Simulation summary

r2SCAN predicts that Th2Al2B9 (I4/mmm) has a total solar absorptance of a smooth, flat surface of 42 %, a negative of the ratio of the real to the imaginary part of the permittivity at 555 nm of 0.00, a reflectance R at λ = 555 nm of 44 %, a T_vis (daylight, 10 nm thick film) of 38 %, a reflectance difference between polarizations at 555 nm of 9 points and a plasma frequency anisotropy ωp,mid/ωp,max along the principal axes of 1. r2SCAN predicts that cubic AlFe16Si8Ti7 (Fm-3m) has a total solar absorptance of a smooth, flat surface of 49 %, a negative of the ratio of the real to the imaginary part of the permittivity at 633 nm of 0.00, a reflectance R at λ = 633 nm of 50 %, a reflectance difference between polarizations at 633 nm of 0 points and a plasma frequency anisotropy ωp,mid/ωp,max along the principal axes of 1. r2SCAN predicts that tetragonal BaBiPo3 (P4/nmm) has a total solar absorptance of a smooth, flat surface of 35 %, a negative of the ratio of the real to the imaginary part of the permittivity at 633 nm of 0.32, a reflectance R at λ = 633 nm of 68 % and a T_vis (daylight, 10 nm thick film) of 51 %. r2SCAN+rVV10 gives rhombohedral AuPSn2 (R-3m) a total solar absorptance of a smooth, flat surface of 23 %, a negative of the ratio of the real to the imaginary part of the permittivity at 633 nm of 0.78, a reflectance R at λ = 633 nm of 74 %, a T_vis (daylight, 10 nm thick film) of 15 %, a reflectance difference between polarizations at 633 nm of 2 points and a plasma frequency anisotropy ωp,mid/ωp,max along the principal axes of 0.98. r2SCAN gives SbP (R3m) a total solar absorptance of a smooth, flat surface of 39 %, a negative of the ratio of the real to the imaginary part of the permittivity at 633 nm of 0.00, a reflectance R at λ = 633 nm of 61 %, a T_vis (daylight, 10 nm thick film) of 12 %, a reflectance difference between polarizations at 633 nm of 11 points and an avg. imaginary dielectric constant from band-to-band transitions (800–2500 nm) of 42.4. r2SCAN gives cubic LiPtSb (F-43m) a total solar absorptance of a smooth, flat surface of 23 %, a negative of the ratio of the real to the imaginary part of the permittivity at 633 nm of 3.37, a reflectance R at λ = 633 nm of 86 %, a T_vis (daylight, 10 nm thick film) of 62 % and a reflectance difference between polarizations at 633 nm of 0 points. r2SCAN predicts that tetragonal MoSbZr (I4/mmm) has a total solar absorptance of a smooth, flat surface of 52 %, a negative of the ratio of the real to the imaginary part of the permittivity at 532 nm of 0.00, a reflectance R at λ = 532 nm of 48 % and a T_vis (daylight, 10 nm thick film) of 22 %. r2SCAN predicts that tetragonal In2KSn2 (I4/mmm) has a total solar absorptance of a smooth, flat surface of 41 %, a negative of the ratio of the real to the imaginary part of the permittivity at 555 nm of 0.00, a reflectance R at λ = 555 nm of 42 %, a T_vis (daylight, 10 nm thick film) of 28 %, a reflectance difference between polarizations at 555 nm of 21 points and a plasma frequency anisotropy ωp,mid/ωp,max along the principal axes of 1. r2SCAN gives orthorhombic AuIn2Na (Cmcm) a total solar absorptance of a smooth, flat surface of 35 %, a negative of the ratio of the real to the imaginary part of the permittivity at 633 nm of 0.46, a reflectance R at λ = 633 nm of 64 % and a T_vis (daylight, 10 nm thick film) of 23 %. r2SCAN predicts that LiAl2 (Fd-3m) has a total solar absorptance of a smooth, flat surface of 25 %, a negative of the ratio of the real to the imaginary part of the permittivity at 250 nm of 1.81, a reflectance R at λ = 250 nm of 70 %, a T_vis (daylight, 10 nm thick film) of 23 % and a reflectance difference between polarizations at 250 nm of 0 points. r2SCAN predicts that BaNi2P2 (I4/mmm) has a total solar absorptance of a smooth, flat surface of 47 %, a negative of the ratio of the real to the imaginary part of the permittivity at 800 nm of 0.60, a reflectance R at λ = 800 nm of 56 %, a T_vis (daylight, 10 nm thick film) of 53 % and a reflectance difference between polarizations at 800 nm of 1 points. r2SCAN gives YGe2 (I41/amd) a total solar absorptance of a smooth, flat surface of 40 %, a negative of the ratio of the real to the imaginary part of the permittivity at 555 nm of 0.16, a reflectance R at λ = 555 nm of 59 %, a T_vis (daylight, 10 nm thick film) of 20 % and a reflectance difference between polarizations at 555 nm of 13 points. r2SCAN predicts that cubic LiNiSb (P-43m) has a total solar absorptance of a smooth, flat surface of 41 %, a negative of the ratio of the real to the imaginary part of the permittivity at 633 nm of 0.77, a reflectance R at λ = 633 nm of 57 %, a T_vis (daylight, 10 nm thick film) of 56 %, a reflectance difference between polarizations at 633 nm of 0 points and an avg. imaginary dielectric constant from band-to-band transitions (800–2500 nm) of 29.8. r2SCAN gives tetragonal NbTaW (I4mm) a total solar absorptance of a smooth, flat surface of 35 %, a T_vis (daylight, 200 nm thick film) of 0.0 %, a reflectance R at λ = 633 nm of 55 %, a negative of the ratio of the real to the imaginary part of the permittivity at 633 nm of 0.01 and a reflectance difference between polarizations at 633 nm of 0 points. r2SCAN predicts that cubic AlRh2Si (Fm-3m) has a total solar absorptance of a smooth, flat surface of 46 %, a negative of the ratio of the real to the imaginary part of the permittivity at 532 nm of 0.00, a reflectance R at λ = 532 nm of 37 %, a T_vis (daylight, 10 nm thick film) of 42 % and a reflectance difference between polarizations at 532 nm of 0 points. r2SCAN+rVV10 gives trigonal As4Ba3Pt2Zn2 (P-3m1) a total solar absorptance of a smooth, flat surface of 60 %. r2SCAN+rVV10 predicts that anti-CdCl2-type yttrium hypocarbide has a total solar absorptance of a smooth, flat surface of 62 %, a negative of the ratio of the real to the imaginary part of the permittivity at 633 nm of 0.00, a reflectance R at λ = 633 nm of 39 %, a T_vis (daylight, 10 nm thick film) of 46 %, a reflectance difference between polarizations at 633 nm of 6 points and an avg. imaginary dielectric constant from band-to-band transitions (800–2500 nm) of 12.3. r2SCAN gives κ-Co3AlC (Pm-3m) a total solar absorptance of a smooth, flat surface of 51 %, a negative of the ratio of the real to the imaginary part of the permittivity at 633 nm of 0.00, a reflectance R at λ = 633 nm of 56 %, a reflectance difference between polarizations at 633 nm of 0 points and a plasma frequency anisotropy ωp,mid/ωp,max along the principal axes of 1. r2SCAN gives P-AlCTi3 a total solar absorptance of a smooth, flat surface of 50 %, a negative of the ratio of the real to the imaginary part of the permittivity at 633 nm of 0.00, a reflectance R at λ = 633 nm of 49 % and a T_vis (daylight, 10 nm thick film) of 15 %. r2SCAN gives tetragonal Mg3Sn (I4/mmm) a total solar absorptance of a smooth, flat surface of 24 %, a negative of the ratio of the real to the imaginary part of the permittivity at 300 nm of 2.77, a reflectance R at λ = 300 nm of 82 %, a T_vis (daylight, 10 nm thick film) of 12 % and a reflectance difference between polarizations at 300 nm of 2 points. r2SCAN+rVV10 gives trigonal AuPd2Se3Te3 (P31m) a total solar absorptance of a smooth, flat surface of 23 %, a negative of the ratio of the real to the imaginary part of the permittivity at 633 nm of 1.15, a reflectance R at λ = 633 nm of 79 %, a T_vis (daylight, 10 nm thick film) of 20 %, a reflectance difference between polarizations at 633 nm of 4 points and an avg. imaginary dielectric constant from band-to-band transitions (800–2500 nm) of 61.9. r2SCAN+rVV10 predicts that trigonal In2Te (P-3m1) has a total solar absorptance of a smooth, flat surface of 61 %, a negative of the ratio of the real to the imaginary part of the permittivity at 633 nm of 0.00, a reflectance R at λ = 633 nm of 30 %, a T_vis (daylight, 10 nm thick film) of 37 % and a reflectance difference between polarizations at 633 nm of 22 points. r2SCAN+rVV10 predicts that LiBa2Bi3 (I4mm) has a total solar absorptance of a smooth, flat surface of 46 %, a negative of the ratio of the real to the imaginary part of the permittivity at 1064 nm of 3.67, a reflectance R at λ = 1064 nm of 71 %, a T_vis (daylight, 10 nm thick film) of 64 % and a reflectance difference between polarizations at 1064 nm of 65 points. r2SCAN gives hexagonal Cd2PdSr6 (P-62m) a total solar absorptance of a smooth, flat surface of 33 %, a negative of the ratio of the real to the imaginary part of the permittivity at 633 nm of 1.40, a reflectance R at λ = 633 nm of 72 %, a T_vis (daylight, 10 nm thick film) of 55 %, a reflectance difference between polarizations at 633 nm of 1 points and an avg. imaginary dielectric constant from band-to-band transitions (800–2500 nm) of 34.4. r2SCAN predicts that cubic BaCd (Pm-3m) has a total solar absorptance of a smooth, flat surface of 38 %, a negative of the ratio of the real to the imaginary part of the permittivity at 555 nm of 0.48, a reflectance R at λ = 555 nm of 58 %, a T_vis (daylight, 10 nm thick film) of 34 %, a reflectance difference between polarizations at 555 nm of 0 points and a plasma frequency anisotropy ωp,mid/ωp,max along the principal axes of 1. r2SCAN gives UBe16C9 (R-3m) (wavelength: 633, thickness: 10) a total solar absorptance of a smooth, flat surface of 68 %, a T_vis (daylight, 10 nm thick film) of 57 %, a hyperbolic bandwidth of 0.00 eV and a reflectance difference between polarizations at 633 nm of 3 points. r2SCAN predicts that hexagonal BCaSi (P-6m2) has a total solar absorptance of a smooth, flat surface of 59 %, a negative of the ratio of the real to the imaginary part of the permittivity at 555 nm of 0.00, a reflectance R at λ = 555 nm of 24 %, a T_vis (daylight, 10 nm thick film) of 63 %, a reflectance difference between polarizations at 555 nm of 2 points and a plasma frequency anisotropy ωp,mid/ωp,max along the principal axes of 1. r2SCAN gives rhombohedral Cl6Cu2Ir (R-3) a total solar absorptance of a smooth, flat surface of 84 % and a plasma frequency anisotropy ωp,mid/ωp,max along the principal axes of 1. r2SCAN gives hexagonal BCaPt2 (P6_222) a total solar absorptance of a smooth, flat surface of 44 %, a negative of the ratio of the real to the imaginary part of the permittivity at 633 nm of 0.00, a reflectance R at λ = 633 nm of 54 % and a T_vis (daylight, 10 nm thick film) of 25 %. r2SCAN gives η-MgZn2 a total solar absorptance of a smooth, flat surface of 23 %, a negative of the ratio of the real to the imaginary part of the permittivity at 300 nm of 2.56, a reflectance R at λ = 300 nm of 82 %, a T_vis (daylight, 10 nm thick film) of 10 % and a reflectance difference between polarizations at 300 nm of 2 points. r2SCAN gives tetragonal CsNbPt (P4/nmm) a total solar absorptance of a smooth, flat surface of 58 %, a T_vis (daylight, 200 nm thick film) of 0.0 %, a reflectance R at λ = 633 nm of 34 %, a negative of the ratio of the real to the imaginary part of the permittivity at 633 nm of 0.00 and a reflectance difference between polarizations at 633 nm of 9 points. r2SCAN predicts that orthorhombic Lu7Pd2Te2 (Imm2) has a total solar absorptance of a smooth, flat surface of 50 %, a negative of the ratio of the real to the imaginary part of the permittivity at 633 nm of 0.08, a reflectance R at λ = 633 nm of 50 %, a T_vis (daylight, 10 nm thick film) of 38 %, a reflectance difference between polarizations at 633 nm of 13 points and an avg. imaginary dielectric constant from band-to-band transitions (800–2500 nm) of 26.9.